First-principles data

According to rev-vdW-DF2, a 2-atom Sn cluster on bare Si(100), with buckled dimers (p(2×2)) (lowest form found, unreacted with the surface) (remark: the same calculation in r2SCAN+rVV10 missed its lab check; may include a change of the surface itself) has a binding energy per atom against isolated adatoms (positive if bound) of 0.35 eV and an energy to detach one atom as an isolated adatom of 0.69 eV.

At the rev-vdW-DF2 level, Rh_4 on the α-cristobalite SiO2(101) surface, surface F concentration 4.9 nm⁻² (lowest form found, unreacted with the surface) (remark: the same calculation in r2SCAN+rVV10 missed its lab check; an atom lies within the surface; rests on an intact structure that is metastable against reacting with the surface; a cluster changed between flat and heaped in this method; the flat form isn't level) shows a binding energy per atom against isolated adatoms (positive if bound) of 2.04 eV and an energy to detach one atom as an isolated adatom of 3.58 eV.

At the r²SCAN+rVV10 level, Al_4 on TiN(111) whose next N layer is fully replaced by O (lowest form found, unreacted with the surface) (remark: this method missed its lab check; a larger cell may hold a lower, longer shape; an idealized termination) shows a binding energy per atom against isolated adatoms (positive if bound) of -0.14 eV, an energy to detach one atom as an isolated adatom of 0.22 eV, an energy per atom relative to the bulk metal of 0.14 eV, a binding energy per atom against free atoms (positive if bound) of 3.60 eV and an energy to split into adsorbed clusters of 2 and 2 atoms of 0.26 eV.

According to PBEsol, 2-atom iridium cluster on the (111) surface of copper (lowest form found, unreacted with the surface) (remark: the same calculation in r2SCAN+rVV10 missed its lab check) has a binding energy per atom against isolated adatoms (positive if bound) of 0.77 eV, an energy to detach one atom as an isolated adatom of 1.55 eV, an energy per atom relative to the bulk metal of 2.71 eV and a binding energy per atom against free atoms (positive if bound) of 5.67 eV.

At the HSE06+D3(BJ)//r²SCAN+rVV10 level, Cu_6 on clean monoclinic HfO2(-111) (lowest form found, unreacted with the surface) (remark: the same calculation in r2SCAN+rVV10 missed its lab check) shows a binding energy per atom against isolated adatoms (positive if bound) of 1.16 eV, a binding energy per atom against free atoms (positive if bound) of 2.45 eV and an energy to split into adsorbed clusters of 4 and 2 atoms of 1.42 eV.

At the RPBE level, a 2-atom Ti cluster on θ-TaN(0001), with a full layer of NH in the places of the next N (lowest form found, including any reaction with the surface) (remark: the same calculation in r2SCAN+rVV10 missed its lab check; it reacts with the surface, and a lower structure may well be missing; an idealized termination) shows a binding energy per atom against isolated adatoms (positive if bound) of -0.02 eV, an energy per atom relative to the bulk metal of -1.33 eV and a binding energy per atom against free atoms (positive if bound) of 6.14 eV.

At the r²SCAN+rVV10 level, a 5-atom Pt cluster on bare β-Si3N4(0001) (lowest form found, unreacted with the surface) (remark: this method missed its lab check; the surface is metastable, as it has a lower form) shows a binding energy per atom against isolated adatoms (positive if bound) of 0.03 eV, an energy to detach one atom as an isolated adatom of -0.27 eV, an energy per atom relative to the bulk metal of 0.49 eV, a binding energy per atom against free atoms (positive if bound) of 5.62 eV and an energy to split into adsorbed clusters of 3 and 2 atoms of -1.16 eV.